First-principles data

Within r²SCAN, Li5Cu2Ni3O10 (space group P-1) is found to have a largest local moment of 0.99 μB and a ferromagnetic stabilization energy relative to the lowest competing magnetic order of -4 meV per magnetic atom. Within r2SCAN+rVV10, Li2NiOF2 (space group P4/nmm) is found to have a largest local moment of 1.58 μB, a volume magnetization μ0M of 0.00 T and a ferromagnetic stabilization energy relative to the lowest competing magnetic order of -124 meV per magnetic atom. Ca2VO4 (space group I4/mmm) was studied in r2SCAN+U (remark: the magnetic order is undecided), where its largest local moment equals 0.75 μB and its volume magnetization μ0M equals 0.00 T. Within r²SCAN, Nb2Cr2C3 (space group Cmcm) is found to have a largest local moment of 1.64 μB, a volume magnetization μ0M of 0.00 T, an absolute DOS spin polarization at EF of 0.00 % and a ferromagnetic stabilization energy relative to the lowest competing magnetic order of -101 meV per magnetic atom. Within r²SCAN, Ti3Zn2N (space group P4132) is found to have a largest local moment of 0.46 μB, a volume magnetization μ0M of 0.33 T, an absolute DOS spin polarization at EF of 45 % and a ferromagnetic stabilization energy relative to the lowest competing magnetic order of 9 meV per magnetic atom. Ni5GeSe2 (space group I4/mmm) was studied in r²SCAN (remark: the magnetic order is undecided), where its largest local moment equals 0.29 μB, its volume magnetization μ0M equals 0.00 T, its absolute DOS spin polarization at EF equals 0.00 % and its ferromagnetic stabilization energy relative to the lowest competing magnetic order equals -3 meV per magnetic atom. MgV2O5 (space group Cmcm) was studied in r²SCAN, where its largest local moment equals 0.69 μB, its volume magnetization μ0M equals 0.00 T and its ferromagnetic stabilization energy relative to the lowest competing magnetic order equals -4.5 meV per magnetic atom. Cu2CoF9 (space group P-3m1) was studied in r²SCAN (remark: the magnetic order is undecided), where its largest local moment equals 2.86 μB and its volume magnetization μ0M equals 0.00 T.